Computed values

We ran r²SCAN+rVV10 on Gd6RhCl10 (P-1) and found that its average Bader charge of Gd is 1.73 e, its average Bader charge of Rh is -2.59 e and its average Bader charge of Cl is -0.78 e.